Computed values

α-cristobalite SiO2(101) with 4.9 single silanols per nm², reaction O-GaMe2* + AcOH → O-GaMe(OAc)* + CH4 (co-reactant's ligand exchange; following O-H* + GaMe3 → O-GaMe2* + CH4; the grafted Ga is bonded to one O and one OH of the surface), 1.63 nm² cell
functional: r²SCAN+rVV10
remark: this method missed its lab check on barriers
reaction barrier with respect to the adsorbed initial state: 0.73 eV
ΔE‡ relative to separated reactants: -0.30 eV
ΔE‡_rev (adsorbed products → TS): 0.86 eV

reaction NiCp(NO)* → Ni(cyclo[CCHCHCHCH])(NO)* + H* on Si-terminated NiSi2(111) precovered with 5.2 I per nm², A = 1.15 nm²
functional: r²SCAN+rVV10//rev-vdW-DF2
remark: the same calculation in rev-vdW-DF2 missed its lab check on clean surfaces' barriers; an adsorbed state may be short-lived
reaction barrier measured from the adsorbed reactant: 1.38 eV

freestanding (112)-oriented tetragonal HfO₂ (P42/nmc) thin film with a thickness of 8 cation layers, orientation given for a 3.6 × 3.6 × 5.2 Å bulk cell, top and bottom each with 3 × (O exchanged for 2 F) per 36 Å²
functional: r²SCAN+rVV10
remark: not checked against measurements; it may have no barrier to the lower form; only metastable
surface energy γ (mean of both faces, relative to the crystal and free HF and H2O at 0 K): -0.97 J/m2
relative energy ΔE with the bulk m-phase (P21/c) and isolated HF and H₂O at 0 K as reference states: -147.9 meV per cation
E_rel with respect to the lowest minimum located for this film: 60 meV per cation
absolute value of the vacuum-level discontinuity across the film: 0.05 eV

bare Cu(111) slab, N atom (bonded to 2 H and C, and to Cu of the surface) of intact adsorbed (3-aminopropyl)triethoxysilane, at a coverage of 0.67/nm²
functional: PBEsol ΔSCF on r²SCAN+rVV10 geometries
remark: not checked against measurements
core-level N 1s binding-energy shift (relative to N bonded to 2 H and C in gaseous APTES, after adding the adsorbate-free surface's work function): 0.01 eV